Simulation summary

an isolated pair of neutral Al and Sn atoms, lowest electronic state found, relative to the separate atoms / scalar-relativistic Hartree-Fock (remark: not checked against measurements) / interaction energy (0.6 Å apart) 719.1 eV / interaction energy (0.7 Å apart) 449.2 eV / interaction energy (0.8 Å apart) 282.5 eV / interaction energy (0.9 Å apart) 175.0 eV / interaction energy (1 Å apart) 110.9 eV / interaction energy (1.1 Å apart) 72.40 eV
free pair of neutral iron and iridium atoms, lowest electronic state found, relative to the separate atoms / scalar-relativistic Hartree-Fock (remark: not checked against measurements) / interaction energy (0.3 Å apart) 10928.0 eV / interaction energy (0.35 Å apart) 7230.6 eV / interaction energy (0.4 Å apart) 4888.0 eV / interaction energy (0.45 Å apart) 3416.7 eV / interaction energy (0.5 Å apart) 2455.7 eV / interaction energy (0.6 Å apart) 1327.0 eV
free pair of neutral carbon and magnesium atoms, lowest electronic state found, relative to the separate atoms / scalar-relativistic Hartree-Fock (remark: not checked against measurements) / interaction energy (0.7 Å apart) 78.24 eV / interaction energy (0.8 Å apart) 51.37 eV / interaction energy (0.9 Å apart) 35.55 eV / interaction energy (1 Å apart) 25.33 eV / interaction energy (1.1 Å apart) 18.12 eV / interaction energy (1.2 Å apart) 12.82 eV
an isolated pair of neutral H and Ir atoms, lowest electronic state found, relative to the separate atoms / scalar-relativistic LDA (remark: not checked against measurements; lacks spin-orbit coupling, which matters here) / interaction energy (0.45 Å apart) 179.2 eV / interaction energy (0.5 Å apart) 130.3 eV / interaction energy (0.6 Å apart) 70.48 eV / interaction energy (0.7 Å apart) 38.59 eV / interaction energy (0.8 Å apart) 20.68 eV / interaction energy (0.9 Å apart) 10.21 eV
free pair of neutral zirconium and lanthanum atoms, lowest electronic state found, relative to the separate atoms / scalar-relativistic ωB97M-V (remark: not checked against measurements) / interaction energy (0.35 Å apart) 8559.9 eV / interaction energy (0.4 Å apart) 5878.0 eV / interaction energy (0.45 Å apart) 4220.9 eV / interaction energy (0.5 Å apart) 3128.1 eV / interaction energy (0.6 Å apart) 1786.7 eV / interaction energy (0.7 Å apart) 1036.1 eV
an isolated pair of neutral Mg and Au atoms, lowest electronic state found, relative to the separate atoms / scalar-relativistic CCSD(T) (remark: not checked against measurements) / interaction energy (2 Å apart) -0.301 eV / interaction energy (2.2 Å apart) -1.348 eV
free pair of neutral calcium and molybdenum atoms, lowest electronic state found, relative to the separate atoms / scalar-relativistic CCSD(T) (remark: not checked against measurements) / interaction energy (0.8 Å apart) 313.6 eV / interaction energy (0.9 Å apart) 191.2 eV / interaction energy (1 Å apart) 122.0 eV / interaction energy (1.1 Å apart) 78.93 eV / interaction energy (1.2 Å apart) 52.02 eV / interaction energy (1.3 Å apart) 34.12 eV
an isolated pair of neutral Te and Ba atoms, lowest electronic state found, relative to the separate atoms / scalar-relativistic r2SCAN (remark: not checked against measurements) / interaction energy (2.4 Å apart) -1.840 eV / interaction energy (2.6 Å apart) -3.339 eV
free pair of neutral cobalt and tungsten atoms, lowest electronic state found, relative to the separate atoms / scalar-relativistic LDA (remark: not checked against measurements) / interaction energy (0.3 Å apart) 10854.8 eV / interaction energy (0.35 Å apart) 7165.9 eV / interaction energy (0.4 Å apart) 4828.2 eV / interaction energy (0.45 Å apart) 3356.2 eV / interaction energy (0.5 Å apart) 2399.3 eV / interaction energy (0.6 Å apart) 1283.3 eV
an isolated pair of neutral F and Hf atoms, lowest electronic state found, relative to the separate atoms / scalar-relativistic CCSD(T) (remark: not checked against measurements; lacks spin-orbit coupling, which matters here) / interaction energy (1.4 Å apart) 0.307 eV / interaction energy (1.5 Å apart) -3.325 eV / interaction energy (1.6 Å apart) -5.403 eV
free pair of neutral technetium and silver atoms, lowest electronic state found, relative to the separate atoms / scalar-relativistic PBE0 (remark: not checked against measurements) / interaction energy (1.4 Å apart) 35.56 eV / interaction energy (1.5 Å apart) 23.47 eV / interaction energy (1.6 Å apart) 15.37 eV / interaction energy (1.8 Å apart) 6.024 eV / interaction energy (2 Å apart) 1.645 eV / interaction energy (2.2 Å apart) -0.346 eV
an isolated pair of neutral Ca and Zr atoms, lowest electronic state found, relative to the separate atoms / scalar-relativistic PBE0 (remark: not checked against measurements) / interaction energy (0.6 Å apart) 828.9 eV / interaction energy (0.7 Å apart) 509.5 eV / interaction energy (0.8 Å apart) 319.8 eV / interaction energy (0.9 Å apart) 200.9 eV / interaction energy (1 Å apart) 130.5 eV / interaction energy (1.1 Å apart) 86.13 eV
free pair of neutral krypton and zirconium atoms, lowest electronic state found, relative to the separate atoms / scalar-relativistic Hartree-Fock (remark: not checked against measurements) / interaction energy (1.3 Å apart) 66.88 eV / interaction energy (1.4 Å apart) 46.90 eV / interaction energy (1.5 Å apart) 33.26 eV / interaction energy (1.6 Å apart) 23.79 eV / interaction energy (1.8 Å apart) 12.22 eV / interaction energy (2 Å apart) 6.323 eV
free pair of neutral lithium and cesium atoms, lowest electronic state found, relative to the separate atoms / scalar-relativistic PBE0 (remark: not checked against measurements) / interaction energy (0.35 Å apart) 963.2 eV / interaction energy (0.4 Å apart) 700.8 eV / interaction energy (0.45 Å apart) 525.8 eV / interaction energy (0.5 Å apart) 402.9 eV / interaction energy (0.6 Å apart) 244.7 eV / interaction energy (0.7 Å apart) 153.5 eV
free pair of neutral potassium and mercury atoms, lowest electronic state found, relative to the separate atoms / scalar-relativistic PBE0 (remark: not checked against measurements) / interaction energy (0.3 Å apart) 8735.1 eV / interaction energy (0.35 Å apart) 5882.3 eV / interaction energy (0.4 Å apart) 4071.3 eV / interaction energy (0.45 Å apart) 2886.4 eV / interaction energy (0.5 Å apart) 2100.5 eV / interaction energy (0.6 Å apart) 1190.2 eV
free pair of neutral hafnium and osmium atoms, lowest electronic state found, relative to the separate atoms / scalar-relativistic ωB97M-V (remark: not checked against measurements) / interaction energy (0.45 Å apart) 7241.4 eV / interaction energy (0.5 Å apart) 5087.4 eV / interaction energy (0.6 Å apart) 2572.8 eV / interaction energy (0.7 Å apart) 1384.1 eV / interaction energy (0.8 Å apart) 779.4 eV / interaction energy (0.9 Å apart) 449.5 eV
an isolated pair of neutral B and As atoms, lowest electronic state found, relative to the separate atoms / scalar-relativistic Hartree-Fock (remark: not checked against measurements) / interaction energy (1.4 Å apart) 3.714 eV / interaction energy (1.5 Å apart) 1.201 eV / interaction energy (1.6 Å apart) -0.248 eV
free pair of neutral titanium and bromine atoms, lowest electronic state found, relative to the separate atoms / scalar-relativistic r2SCAN (remark: not checked against measurements; r2SCAN's free Ti atom has a configuration that isn't the lowest in CCSD(T)) / interaction energy (1.5 Å apart) 12.54 eV / interaction energy (1.6 Å apart) 6.778 eV / interaction energy (1.8 Å apart) 0.239 eV / interaction energy (2 Å apart) -2.726 eV / interaction energy (2.2 Å apart) -3.930 eV
an isolated pair of neutral Mg atoms, lowest electronic state found, relative to the separate atoms / scalar-relativistic MP2 (remark: not checked against measurements) / interaction energy (0.1 Å apart) 10772.8 eV / interaction energy (0.125 Å apart) 7568.5 eV / interaction energy (0.15 Å apart) 5598.5 eV / interaction energy (0.2 Å apart) 3348.6 eV / interaction energy (0.25 Å apart) 2127.2 eV / interaction energy (0.3 Å apart) 1409.5 eV
an isolated pair of neutral O and As atoms, lowest electronic state found, relative to the separate atoms / scalar-relativistic MP2 (remark: not checked against measurements) / interaction energy (0.15 Å apart) 8898.1 eV / interaction energy (0.2 Å apart) 5085.9 eV / interaction energy (0.25 Å apart) 3240.3 eV / interaction energy (0.3 Å apart) 2183.1 eV / interaction energy (0.35 Å apart) 1479.1 eV / interaction energy (0.4 Å apart) 1027.2 eV
free pair of neutral cesium and lead atoms, lowest electronic state found, relative to the separate atoms / scalar-relativistic Hartree-Fock (remark: not checked against measurements; lacks spin-orbit coupling, which matters here) / interaction energy (2 Å apart) 12.47 eV / interaction energy (2.2 Å apart) 6.848 eV / interaction energy (2.4 Å apart) 3.827 eV / interaction energy (2.6 Å apart) 1.873 eV / interaction energy (2.8 Å apart) 0.518 eV / interaction energy (3 Å apart) -0.281 eV
free pair of neutral phosphorus and krypton atoms, lowest electronic state found, relative to the separate atoms / scalar-relativistic r2SCAN (remark: not checked against measurements) / interaction energy (1.1 Å apart) 77.07 eV / interaction energy (1.2 Å apart) 51.93 eV / interaction energy (1.3 Å apart) 34.81 eV / interaction energy (1.4 Å apart) 23.34 eV / interaction energy (1.5 Å apart) 15.74 eV / interaction energy (1.6 Å apart) 10.72 eV
free pair of neutral rubidium and tin atoms, lowest electronic state found, relative to the separate atoms / scalar-relativistic ωB97M-V (remark: not checked against measurements) / interaction energy (1.3 Å apart) 71.64 eV / interaction energy (1.4 Å apart) 50.02 eV / interaction energy (1.5 Å apart) 35.05 eV / interaction energy (1.6 Å apart) 24.63 eV / interaction energy (1.8 Å apart) 12.25 eV / interaction energy (2 Å apart) 6.096 eV
free pair of neutral cobalt and iridium atoms, lowest electronic state found, relative to the separate atoms / scalar-relativistic CCSD(T) (remark: not checked against measurements; lacks spin-orbit coupling, which matters here; less sure, as one determinant describes the pair poorly) / interaction energy (1.5 Å apart) 9.689 eV / interaction energy (1.6 Å apart) 4.998 eV / interaction energy (1.8 Å apart) -0.296 eV